Relaxed structures from a DFT study of these cases:
- an O vacancy with added 2 H near the interface of Al2O3 on GaN(0001)
- an O vacancy near the interface of Al2O3 on GaN(0001)

They can include metastable forms and reference structures, such as a clean host or a free molecule. Learned potentials proposed many of the starting structures, and made any amorphous part.

A periodic cell (Al52Ga75H6N75O78, charge +2), relaxed in r2SCAN:
286
Lattice="11.4785 0 0 -0.4415 11.47 0 -0.3313 -0.3754 23.6772" pbc="T T T"
N 7.851 5.504 0.032
N 0.789 10.094 0.029
N 8.731 2.462 0.109
N 2.517 4.012 0.096
N 10.946 4.795 0.132
N 6.951 8.558 0.145
N 6.533 0.176 0.232
N 0.332 1.692 0.192
N 4.743 6.272 0.156
N 1.678 7.066 0.248
N 3.894 9.37 0.194
N 10.037 7.837 0.285
N 9.149 10.889 0.291
Ga 5.158 1.49 0.679
Ga 2.153 2.198 0.714
Ga 7.35 3.744 0.678
Ga 10.469 3.012 0.768
Ga 4.309 4.476 0.756
Ga 1.216 5.251 0.813
Ga 9.566 6.011 0.808
Ga 6.548 6.755 0.773
Ga 3.474 7.573 0.822
Ga 0.336 8.361 0.83
Ga 5.664 9.833 0.83
Ga 2.536 10.634 0.752
Ga 10.962 11.341 0.8
Ga 8.295 0.736 0.855
Ga 8.676 9.083 0.888
N 5.188 1.444 2.667
N 2.117 2.204 2.68
N 10.506 2.974 2.719
N 7.397 3.732 2.677
N 4.311 4.494 2.716
N 1.231 5.267 2.749
N 6.531 6.789 2.732
N 2.542 10.624 2.711
N 10.959 11.374 2.74
N 8.29 0.692 2.781
N 9.613 6.017 2.756
N 3.439 7.562 2.756
N 0.357 8.333 2.765
N 8.723 9.089 2.809
N 5.65 9.855 2.764
Ga 3.436 0.936 3.346
Ga 5.642 3.217 3.333
Ga 6.51 0.184 3.367
Ga 0.357 1.698 3.355
Ga 8.732 2.487 3.364
Ga 2.553 3.98 3.362
Ga 10.946 4.75 3.384
Ga 7.841 5.502 3.362
Ga 4.766 6.275 3.362
Ga 1.675 7.046 3.395
Ga 10.064 7.805 3.389
Ga 6.958 8.567 3.408
Ga 3.871 9.357 3.371
Ga 0.8 10.111 3.404
Ga 9.185 10.882 3.392
N 6.526 0.171 5.322
N 3.435 0.928 5.311
N 0.361 1.689 5.315
N 8.755 2.466 5.323
N 5.651 3.219 5.3
N 2.552 3.982 5.325
N 10.959 4.746 5.341
N 7.857 5.515 5.321
N 4.769 6.286 5.319
N 1.675 7.039 5.343
N 10.076 7.806 5.343
N 3.875 9.35 5.324
N 9.2 10.872 5.343
N 6.975 8.58 5.356
N 0.799 10.099 5.352
Ga 8.303 0.672 5.937
Ga 5.197 1.439 5.943
Ga 7.418 3.729 5.934
Ga 4.324 4.498 5.928
Ga -0.072 -0.088 5.981
Ga 2.117 2.199 5.964
Ga 10.527 2.96 5.966
Ga 1.24 5.261 5.991
Ga 9.628 6.02 5.95
Ga 6.535 6.79 5.956
Ga 3.44 7.563 5.952
Ga 0.361 8.314 5.989
Ga 8.756 9.084 5.967
Ga 5.638 9.856 5.958
Ga 2.56 10.618 5.98
N -0.051 -0.098 7.945
N 8.315 0.653 7.893
N 5.196 1.435 7.905
N 2.12 2.196 7.934
N 10.549 2.948 7.936
N 7.436 3.721 7.893
N 4.33 4.506 7.886
N 9.636 6.013 7.907
N 6.549 6.804 7.921
N 3.44 7.566 7.899
N 8.78 9.079 7.931
N 5.638 9.855 7.916
N 2.558 10.611 7.94
N 1.245 5.261 7.973
N 0.372 8.302 7.95
Ga 6.542 0.171 8.513
Ga 8.769 2.431 8.497
Ga 5.654 3.227 8.473
Ga 2.585 3.971 8.543
Ga 7.876 5.51 8.504
Ga 4.755 6.304 8.505
Ga 6.994 8.614 8.505
Ga 9.219 10.874 8.548
Ga 3.432 0.92 8.565
Ga 0.379 1.665 8.612
Ga 10.937 4.746 8.566
Ga 1.715 7.059 8.613
Ga 10.092 7.778 8.568
Ga 3.871 9.326 8.583
Ga 0.807 10.075 8.599
N 8.784 2.423 10.441
N 5.668 3.235 10.431
N 4.782 6.321 10.445
N 6.54 0.198 10.471
N 3.418 0.929 10.545
N 2.625 3.971 10.526
N 7.86 5.508 10.484
N 10.092 7.747 10.535
N 7.007 8.652 10.488
N 3.862 9.327 10.531
N 9.247 10.881 10.502
N 0.39 1.64 10.632
N 10.91 4.741 10.557
N 1.744 7.037 10.594
N 0.814 10.022 10.576
Ga 6.544 6.838 10.887
Ga 5.204 1.47 11.008
Ga 7.456 3.693 10.964
Ga 4.403 4.553 11.029
Ga 1.26 5.239 11.006
Ga 8.321 0.65 11.148
Ga 10.511 2.925 11.094
Ga 8.812 9.11 11.051
Ga 5.619 9.901 11.06
Ga 2.147 2.225 11.235
Ga 9.568 6.014 11.245
Ga 0.374 8.232 11.221
Ga 2.553 10.591 11.178
Ga -0.487 11.285 11.26
Ga 3.534 7.548 11.471
H 8.352 0.623 12.687
O 7.432 3.32 12.81
O 6.596 7.219 12.826
O 5.064 1.64 12.923
O 4.889 4.638 12.912
O 1.122 5.076 12.855
O 9.065 9.008 12.899
O 5.281 10.033 12.923
O 1.891 2.546 13.116
O 10.431 2.989 13.053
O 9.015 6.134 13.111
O -0.24 10.787 13.084
O 2.578 10.944 13.079
O 0.205 7.922 13.18
H 6.356 6.375 13.255
Al 4.682 -0.056 13.647
Al 5.807 3.175 13.558
Al 8.258 7.7 13.703
Al 8.813 2.849 13.839
Al 0.469 3.657 13.776
Al 5.22 8.43 13.822
Al 0.794 6.429 13.932
Al 10.593 9.293 14.006
Al 3.951 5.654 14.132
Al 1.585 -0.212 14.266
Al 2.705 2.597 14.713
H 3.098 9.034 14.696
O 8.634 1.325 14.759
O -0.355 5.254 14.787
O 2.374 6.321 14.795
O 6.888 8.636 14.797
Al 9.281 5.704 14.903
O 5.052 6.843 14.864
O 3.867 3.985 15.045
O 3.985 9.291 15.001
O 5.565 0.313 15.097
O 8.907 3.975 15.147
O 9.571 7.616 15.082
O 0.403 0.836 15.186
O 3.1 0.928 15.171
O 6.496 2.949 15.192
O 0.781 9.736 15.214
O 9.431 10.236 15.189
Al 10.126 0.489 15.386
O 1.196 3.248 15.43
O 7.437 5.906 15.536
Al 7.023 1.14 15.617
Al 7.937 9.634 15.93
Al 6.467 7.297 16.088
Al 7.397 4.193 16.266
Al 4.502 0.864 16.5
Al -0.249 4.995 16.598
Al 2.278 6.51 16.577
O 7.277 11.093 16.586
Al 0.531 1.97 16.684
Al 4.305 4.07 16.791
Al 3.958 9.146 16.829
O 10.273 1.37 16.885
O 9.631 5.796 16.895
O 2.445 8.239 16.875
Al 0.911 9.248 16.899
O 0.623 6.418 16.953
Al 9.594 7.59 17.028
O 7.908 8.225 17.017
O 6.147 1.45 17.211
O 3.798 2.434 17.215
O 5.253 7.991 17.284
O 5.902 4.586 17.366
O 10.713 8.944 17.388
O -0.165 3.508 17.527
O 3.19 5.299 17.454
O 3.935 10.79 17.453
O 8.444 3.799 17.743
Al 9.551 2.477 18.046
Al 7.149 0.387 18.107
O 1.503 1.411 18.095
O 1.521 9.924 18.473
Al 9.015 5.35 18.675
O 8.467 1.226 18.798
Al 3.262 2.352 18.933
O 9.668 7.223 18.929
Al 5.058 7.672 19.056
Al 10.242 9.339 19.099
Al 1.504 0.027 19.236
Al 5.871 4.653 19.24
O 5.878 10.807 19.245
O 2.086 3.703 19.298
O 3.722 8.839 19.289
O 8.644 10.136 19.309
O -0.657 11.046 19.308
Al 0.267 3.497 19.423
O 10.665 4.976 19.417
Al 2.893 5.34 19.407
O 4.625 6.023 19.437
Al 4.068 10.694 19.384
O 10.552 2.2 19.534
O 1.653 6.665 19.451
O 3.375 0.646 19.583
O 4.762 3.288 19.633
Al 1.908 8.47 19.621
Al 9.835 0.52 19.698
O 7.52 5.214 19.699
Al -0.227 6.677 19.782
O 6.484 8.11 19.902
Al 7.091 9.704 19.869
O 0.082 8.512 20.029
O 1.558 -0.246 21.139
O 6.711 2.101 21.326
O 0.524 3.664 21.311
O 3.021 5.141 21.303
O 3.942 10.624 21.299
O 9.294 0.627 21.421
O 2.026 8.685 21.429
O 5.786 4.777 21.499
O 10.756 6.332 21.528
O 3.384 2.306 21.556
Al 5.217 2.943 21.571
O 8.95 3.866 21.579
O 7.228 9.762 21.63
Al 3.143 0.481 21.697
Al 7.592 5.138 21.66
O 8.002 6.933 21.711
O 4.803 7.665 21.71
O 10.013 9.274 21.72
Al 0.457 9.616 21.767
Al 8.325 2.141 21.9
Al 2.216 3.657 21.9
Al 10.587 4.539 21.938
Al 6.614 8.077 21.892
Al 4.461 5.909 21.974
Al 3.637 9.017 22.032
Al 9.612 7.536 22.14
Al 8.749 10.482 22.157
H -0.016 1.294 22.848
H 6.244 -0.225 22.888
H 1.342 6.71 22.904
N 5.253 2.872 23.647
N 3.088 0.517 23.654

A periodic cell (Al52Ga75H6N75O78, charge +4), relaxed in r2SCAN:
286
Lattice="11.4785 0 0 -0.4415 11.47 0 -0.3313 -0.3754 23.6772" pbc="T T T"
N 7.855 5.502 0.038
N 0.803 10.084 0.026
N 8.739 2.458 0.117
N 2.527 4.019 0.102
N 10.951 4.794 0.131
N 6.542 0.172 0.238
N 0.343 1.689 0.191
N 4.75 6.275 0.156
N 6.955 8.556 0.154
N 3.899 9.364 0.201
N 1.685 7.066 0.259
N 10.04 7.837 0.312
N 9.158 10.886 0.305
Ga 5.167 1.487 0.675
Ga 2.161 2.2 0.706
Ga 7.361 3.741 0.68
Ga 10.48 3.009 0.764
Ga 4.318 4.478 0.758
Ga 1.22 5.252 0.812
Ga 9.572 6.005 0.811
Ga 6.555 6.752 0.777
Ga 3.48 7.568 0.831
Ga 0.344 8.359 0.837
Ga 5.669 9.831 0.836
Ga 2.543 10.633 0.753
Ga 10.975 11.338 0.797
Ga 8.303 0.734 0.861
Ga 8.679 9.084 0.901
N 5.197 1.439 2.666
N 2.126 2.201 2.676
N 10.517 2.969 2.718
N 7.408 3.729 2.685
N 4.321 4.494 2.724
N 6.538 6.785 2.745
N 2.552 10.621 2.716
N 10.968 11.37 2.742
N 8.299 0.687 2.789
N 1.237 5.266 2.753
N 9.619 6.013 2.765
N 3.449 7.559 2.772
N 0.365 8.329 2.776
N 8.728 9.086 2.824
N 5.658 9.85 2.776
Ga 3.444 0.935 3.337
Ga 0.367 1.694 3.348
Ga 5.651 3.21 3.321
Ga 2.558 3.976 3.348
Ga 6.519 0.182 3.362
Ga 8.746 2.481 3.356
Ga 10.954 4.744 3.375
Ga 7.85 5.498 3.361
Ga 4.775 6.272 3.366
Ga 1.681 7.043 3.394
Ga 10.07 7.802 3.384
Ga 6.966 8.563 3.41
Ga 3.878 9.356 3.371
Ga 0.807 10.11 3.399
Ga 9.195 10.879 3.391
N 6.537 0.166 5.324
N 3.443 0.928 5.309
N 0.369 1.685 5.317
N 8.77 2.456 5.322
N 5.659 3.208 5.295
N 2.556 3.978 5.318
N 10.969 4.739 5.338
N 7.869 5.51 5.338
N 4.781 6.283 5.348
N 10.083 7.803 5.349
N 3.885 9.35 5.339
N 1.681 7.036 5.355
N 6.988 8.573 5.375
N 0.806 10.097 5.352
N 9.211 10.864 5.352
Ga 8.314 0.665 5.929
Ga 5.205 1.429 5.932
Ga 7.428 3.711 5.909
Ga 4.327 4.477 5.9
Ga 9.651 6.015 5.938
Ga 6.555 6.786 5.949
Ga 3.442 7.566 5.941
Ga 5.654 9.857 5.942
Ga -0.062 -0.09 5.976
Ga 2.124 2.196 5.952
Ga 10.537 2.956 5.959
Ga 1.246 5.25 5.973
Ga 0.364 8.318 5.976
Ga 8.771 9.081 5.966
Ga 2.56 10.625 5.963
N -0.038 -0.103 7.949
N 8.326 0.638 7.893
N 5.205 1.419 7.905
N 2.127 2.199 7.93
N 10.558 2.948 7.94
N 7.444 3.693 7.873
N 4.329 4.476 7.869
N 9.669 6.008 7.907
N 3.441 7.573 7.926
N 0.368 8.307 7.95
N 5.663 9.852 7.923
N 2.555 10.622 7.934
N 1.249 5.251 7.97
N 6.575 6.795 7.979
N 8.792 9.072 7.959
Ga 5.665 3.209 8.45
Ga 7.928 5.455 8.443
Ga 4.753 6.261 8.404
Ga 6.559 0.172 8.516
Ga 8.784 2.412 8.482
Ga 2.58 3.966 8.542
Ga 7.015 8.632 8.495
Ga 3.888 9.374 8.52
Ga 9.237 10.877 8.55
Ga 3.434 0.929 8.555
Ga 0.39 1.664 8.599
Ga 10.953 4.735 8.582
Ga 1.679 7.043 8.556
Ga 10.104 7.769 8.579
Ga 0.813 10.073 8.605
N 8.791 2.4 10.425
N 5.677 3.227 10.41
N 7.897 5.452 10.443
N 4.792 6.28 10.393
N 6.549 0.176 10.482
N 3.422 0.945 10.543
N 2.618 3.985 10.536
N 3.883 9.394 10.497
N 9.266 10.879 10.506
N 0.403 1.647 10.614
N 10.918 4.747 10.598
Ga 6.601 6.776 10.595
N 1.72 7.034 10.583
N 10.111 7.73 10.561
N 7.021 8.611 10.621
N 0.824 10.009 10.597
Ga 3.493 7.602 10.932
Ga 5.215 1.465 10.992
Ga 7.464 3.653 10.956
Ga 4.4 4.502 11.022
Ga 10.509 2.909 11.084
Ga 1.26 5.237 11.089
Ga 8.868 9.116 11.076
Ga 5.637 9.907 11.13
Ga 8.335 0.641 11.152
Ga 2.143 2.234 11.241
Ga 2.541 10.635 11.193
Ga -0.024 -0.159 11.257
Ga 9.553 6.013 11.263
Ga 0.373 8.234 11.293
H 5 6.818 12.396
H 8.345 0.593 12.69
O 4.348 7.449 12.742
O 7.447 3.301 12.795
O 5.082 1.677 12.899
O 4.922 4.664 12.888
O 1.179 5.154 12.934
O 9.273 9.098 12.908
O 10.415 2.939 13.021
O 5.262 10.06 12.984
O 1.866 2.573 13.119
O 8.77 6.226 13.098
O -0.136 10.914 13.089
O 2.625 10.977 13.086
O 0.294 7.95 13.262
Al 4.702 0.027 13.634
Al 5.832 3.194 13.557
Al 0.419 3.704 13.731
Al 8.812 2.816 13.835
Al 8.524 7.833 13.787
Al 5.21 8.547 14.021
Al 10.801 9.432 14.012
Al 4.147 5.675 14.192
Al 0.821 6.446 14.177
Al 1.669 -0.061 14.291
O 10.958 5.129 14.61
O 7.03 8.59 14.628
O 8.639 1.29 14.747
Al 2.687 2.702 14.713
O 2.625 6.438 14.668
Al 9.202 5.649 14.937
O 5.253 6.863 14.924
H 3.097 9.12 14.863
O 5.546 0.336 15.107
O 3.922 4.013 15.061
O 9.643 7.538 15.128
O 0.433 0.925 15.208
O 3.092 1.022 15.153
O 6.481 2.933 15.19
O 8.849 3.92 15.159
O 4.006 9.286 15.166
O 0.852 9.847 15.218
O 9.526 10.255 15.207
Al 10.163 0.533 15.39
O 1.171 3.383 15.426
Al 7.026 1.136 15.612
O 7.512 5.856 15.744
Al 8.01 9.66 15.906
Al 6.551 7.267 16.15
O 0.707 6.437 16.201
Al 7.374 4.133 16.329
Al -0.155 4.907 16.412
Al 2.403 6.558 16.444
Al 4.512 0.901 16.521
O 7.267 11.07 16.556
Al 0.545 2.01 16.729
Al 4.299 4.072 16.828
O 10.28 1.43 16.879
O 9.802 5.758 16.93
O 2.43 8.244 16.915
Al 0.942 9.305 16.894
Al 9.643 7.549 17.024
O 7.959 8.249 16.964
Al 3.961 9.148 17.038
O 6.181 1.46 17.213
O 3.796 2.443 17.246
O 5.313 7.986 17.315
O 5.89 4.543 17.412
O 3.157 5.321 17.418
O 10.777 8.892 17.383
O 3.94 10.85 17.493
O -0.084 3.565 17.551
O 8.464 3.797 17.766
Al 7.161 0.365 18.099
O 1.512 1.42 18.115
Al 9.537 2.467 18.078
O 1.537 9.951 18.474
Al 9.051 5.329 18.678
O 8.481 1.197 18.794
O 9.677 7.226 18.921
Al 3.283 2.366 18.98
Al 5.096 7.654 19.085
Al 10.252 9.333 19.085
O 3.746 8.852 19.177
Al 1.507 0.041 19.255
O 2.104 3.721 19.307
Al 5.878 4.643 19.285
O 1.586 6.671 19.32
O 8.655 10.121 19.292
O 5.895 10.801 19.251
O -0.651 11.043 19.282
Al 0.28 3.509 19.436
Al 2.868 5.368 19.394
O 4.608 6.015 19.423
Al 4.088 10.734 19.414
O 10.565 2.201 19.53
O 10.661 4.974 19.49
O 3.375 0.661 19.623
Al 1.899 8.477 19.581
Al 9.851 0.512 19.709
O 4.781 3.268 19.662
O 7.537 5.219 19.7
Al -0.254 6.688 19.83
O 6.517 8.105 19.918
Al 7.11 9.706 19.887
O 0.084 8.524 20.039
O 1.557 -0.256 21.144
O 6.72 2.094 21.336
O 0.534 3.658 21.32
O 2.993 5.188 21.295
O 3.944 10.609 21.296
O 9.308 0.624 21.425
O 2.053 8.663 21.386
O 5.787 4.785 21.486
O 3.384 2.32 21.568
Al 5.227 2.935 21.586
O 8.953 3.863 21.588
O 10.771 6.352 21.565
O 7.24 9.766 21.643
Al 3.141 0.486 21.7
Al 7.602 5.14 21.664
O 8.014 6.932 21.726
O 4.807 7.67 21.685
O 10.019 9.274 21.734
Al 0.466 9.6 21.761
Al 8.333 2.138 21.91
Al 2.222 3.676 21.905
Al 10.592 4.54 21.931
Al 6.628 8.078 21.903
Al 4.456 5.916 21.974
Al 3.641 9.01 22.043
Al 9.613 7.545 22.172
Al 8.761 10.483 22.173
H -0.007 1.29 22.846
H 6.258 -0.233 22.895
H 1.352 6.709 22.916
N 3.097 0.514 23.654
N 5.262 2.873 23.653

A periodic cell (Al52Ga75H6N75O78, charge +4), relaxed in r2SCAN:
286
Lattice="11.4785 0 0 -0.4415 11.47 0 -0.3313 -0.3754 23.6772" pbc="T T T"
N 8.723 2.447 0.136
N 2.516 4.002 0.081
N 10.93 4.783 0.128
N 7.836 5.491 0.059
N 0.787 10.08 0.058
N 6.522 0.16 0.246
N 0.322 1.682 0.202
N 4.728 6.266 0.182
N 6.94 8.546 0.155
N 3.884 9.344 0.195
N 1.66 7.056 0.269
N 10.022 7.832 0.321
N 9.141 10.882 0.312
Ga 5.148 1.476 0.695
Ga 2.143 2.193 0.707
Ga 7.339 3.73 0.702
Ga 10.461 3.005 0.778
Ga 4.294 4.462 0.762
Ga 1.204 5.232 0.802
Ga 9.557 5.996 0.818
Ga 6.531 6.745 0.792
Ga 3.452 7.559 0.841
Ga 5.647 9.819 0.837
Ga 2.533 10.616 0.767
Ga 10.955 11.336 0.817
Ga 8.28 0.723 0.871
Ga 0.323 8.349 0.856
Ga 8.659 9.078 0.907
N 5.161 1.436 2.682
N 2.087 2.198 2.68
N 10.476 2.97 2.73
N 7.37 3.729 2.699
N 4.281 4.489 2.727
N 2.517 10.614 2.725
N 8.26 0.686 2.798
N 1.198 5.259 2.751
N 9.579 6.012 2.771
N 6.5 6.784 2.753
N 3.408 7.556 2.779
N 0.323 8.326 2.791
N 8.688 9.085 2.829
N 5.62 9.845 2.777
N 10.93 11.37 2.757
Ga 3.403 0.932 3.34
Ga 5.611 3.212 3.334
Ga 6.48 0.176 3.372
Ga 0.326 1.697 3.356
Ga 8.703 2.482 3.368
Ga 2.519 3.973 3.353
Ga 10.912 4.745 3.384
Ga 7.81 5.499 3.373
Ga 4.734 6.268 3.369
Ga 1.64 7.036 3.398
Ga 10.025 7.798 3.397
Ga 6.925 8.562 3.42
Ga 3.842 9.351 3.379
Ga 0.769 10.108 3.406
Ga 9.154 10.877 3.4
N 6.481 0.168 5.333
N 3.384 0.929 5.309
N 0.307 1.693 5.324
N 8.706 2.468 5.333
N 5.603 3.22 5.306
N 2.501 3.982 5.324
N 10.9 4.748 5.349
N 7.806 5.519 5.345
N 4.722 6.288 5.342
N 3.832 9.351 5.344
N 1.621 7.038 5.359
N 10.016 7.804 5.361
N 6.927 8.577 5.381
N 0.749 10.103 5.357
N 9.15 10.869 5.357
Ga 8.258 0.677 5.936
Ga 5.145 1.439 5.924
Ga 2.064 2.198 5.95
Ga 7.368 3.728 5.93
Ga 4.271 4.492 5.913
Ga 3.387 7.566 5.941
Ga 11.354 -0.084 5.974
Ga 10.471 2.964 5.969
Ga 1.18 5.251 5.968
Ga 9.576 6.019 5.962
Ga 6.487 6.791 5.965
Ga 0.298 8.323 5.971
Ga 8.704 9.089 5.976
Ga 5.596 9.858 5.958
Ga 2.507 10.624 5.964
N 11.361 -0.091 7.944
N 8.259 0.666 7.897
N 5.129 1.439 7.886
N 2.051 2.2 7.924
N 7.367 3.728 7.897
N 4.258 4.506 7.883
N 9.562 6.017 7.944
N 3.363 7.576 7.92
N 0.277 8.322 7.941
N 5.589 9.859 7.941
N 2.49 10.62 7.937
N 10.472 2.963 7.955
N 1.16 5.252 7.96
N 6.48 6.809 7.975
N 8.705 9.092 7.964
Ga 6.484 0.199 8.49
Ga 3.369 0.934 8.539
Ga 8.692 2.442 8.509
Ga 5.589 3.223 8.452
Ga 2.506 3.973 8.516
Ga 7.805 5.495 8.515
Ga 4.676 6.29 8.459
Ga 1.594 7.051 8.518
Ga 6.937 8.622 8.524
Ga 3.812 9.361 8.528
Ga 0.306 1.676 8.59
Ga 10.866 4.749 8.584
Ga 10.009 7.79 8.571
Ga 0.736 10.09 8.584
Ga 9.157 10.895 8.557
N 6.469 0.229 10.437
N 5.581 3.239 10.398
N 3.35 0.94 10.52
N 8.679 2.447 10.457
N 2.531 3.982 10.5
N 7.741 5.508 10.538
N 4.659 6.324 10.467
N 1.586 7.042 10.504
N 3.804 9.363 10.53
N 9.185 10.91 10.522
N 0.302 1.662 10.6
N 10.825 4.766 10.631
N 9.994 7.761 10.565
N 6.941 8.643 10.609
N 0.743 10.037 10.574
Ga 6.431 6.837 10.837
Ga 5.133 1.488 11.011
Ga 7.331 3.677 11.039
Ga 4.308 4.504 11.008
Ga 1.192 5.248 11.032
Ga 3.327 7.59 11.003
Ga 5.568 9.957 11.031
Ga 10.406 2.918 11.097
Ga 8.771 9.153 11.096
Ga 8.237 0.673 11.159
Ga 2.062 2.224 11.173
Ga 9.445 6.039 11.238
Ga 0.274 8.263 11.201
Ga 2.474 10.635 11.169
Ga -0.096 -0.14 11.262
H 8.218 0.601 12.694
O 4.856 4.673 12.844
O 4.947 1.686 12.9
O 7.263 3.32 12.864
O 1.3 5.164 12.902
O 9.213 9.183 12.944
O 5.355 10.259 12.889
O 1.774 2.503 13.044
O 10.33 2.953 13.037
O 3.239 7.312 12.988
O 2.603 10.881 13.046
O -0.158 10.926 13.106
O 8.665 6.299 13.218
O 5.864 7.224 13.222
O 0.213 7.977 13.16
H 6.682 6.702 13.395
H 3.18 8.122 13.534
Al 0.418 3.69 13.632
Al 4.596 0.081 13.68
Al 5.582 3.187 13.743
Al 4.412 6.127 13.696
Al 8.677 2.884 13.862
Al 8.618 7.905 13.888
Al 0.654 6.449 13.951
Al 5.667 8.973 13.991
Al 10.808 9.45 14.043
Al 1.69 -0.163 14.289
O 10.959 5.141 14.456
Al 2.653 2.526 14.599
O 8.662 1.32 14.744
O 4.096 3.451 14.92
O 7.205 8.662 14.89
Al 9.318 5.688 15.02
O 4.358 9.031 15.044
O 5.585 0.337 15.097
O 3.126 0.847 15.068
O 0.541 0.938 15.23
O 6.592 2.919 15.242
O 8.801 4.027 15.158
O 9.794 7.65 15.158
O 0.849 9.777 15.216
Al 10.245 0.655 15.318
O 1.193 3.406 15.32
O 9.635 10.362 15.263
O 4.244 6.096 15.389
Al 7.053 1.148 15.636
O 1.296 6.253 15.62
O 7.538 6.011 15.888
Al 8.226 9.772 16.077
Al 0.214 4.864 16.236
Al 7.381 4.188 16.348
Al 2.856 6.479 16.381
Al 4.532 0.87 16.534
Al 6.831 7.474 16.489
Al 4.304 4.041 16.635
O 7.309 11.103 16.61
O 10.194 5.785 16.742
Al 4.107 9.12 16.745
O 10.317 1.597 16.797
Al 0.615 2.039 16.765
O 2.583 8.169 16.872
Al 1.098 9.241 16.881
Al 9.822 7.487 17.079
O 8.21 8.37 17.149
O 6.169 1.431 17.241
O 3.804 2.401 17.244
O 5.883 4.474 17.385
O 5.4 7.98 17.381
O -0.543 8.808 17.433
O 3.976 10.745 17.431
O 3.08 5.123 17.481
O 0.21 3.66 17.551
O 8.559 3.9 17.754
Al 7.145 0.367 18.142
O 1.546 1.37 18.106
Al 9.511 2.475 18.064
O 1.587 9.891 18.493
O 8.499 1.198 18.783
Al 9.056 5.274 18.852
O 9.685 7.037 18.886
Al 3.365 2.332 18.981
Al 10.36 9.408 19.074
Al 1.588 0.013 19.249
Al 5.854 4.6 19.236
Al 5.068 7.638 19.176
O 1.581 6.615 19.329
O 3.735 8.788 19.344
O 8.722 10.113 19.299
O 5.915 10.743 19.253
O -0.597 11.088 19.261
Al 0.339 3.478 19.433
Al 2.874 5.295 19.381
O 4.608 5.973 19.387
Al 4.09 10.636 19.399
O 10.586 2.207 19.457
O 2.162 3.616 19.453
O 3.425 0.606 19.584
O 10.672 4.89 19.576
Al 1.908 8.421 19.627
Al 9.886 0.532 19.713
O 4.833 3.214 19.69
O 7.495 5.162 19.739
Al -0.234 6.63 19.849
O 6.555 8.07 19.91
Al 7.163 9.668 19.878
O 0.065 8.474 20.032
O 1.588 -0.289 21.141
O 0.52 3.588 21.345
O 2.995 5.173 21.3
O 3.951 10.582 21.316
O 9.334 0.625 21.422
O 6.721 2.041 21.36
O 2.016 8.618 21.434
O 5.766 4.756 21.541
O 3.416 2.267 21.583
Al 5.237 2.905 21.604
O 8.932 3.841 21.595
O 10.771 6.334 21.579
O 7.275 9.738 21.632
Al 3.167 0.45 21.73
Al 7.568 5.112 21.715
O 8.022 6.904 21.731
O 4.821 7.632 21.674
O 10.042 9.27 21.753
Al 0.474 9.593 21.81
Al 8.327 2.12 21.937
Al 2.23 3.631 21.862
Al 10.588 4.507 21.918
Al 6.639 8.057 21.912
Al 4.445 5.884 22.008
Al 3.635 8.975 22.032
Al 9.619 7.532 22.183
Al 8.777 10.479 22.181
H 6.231 -0.234 22.902
H -0.032 1.292 22.858
H 1.327 6.707 22.926
N 3.082 0.496 23.675
N 5.251 2.857 23.672
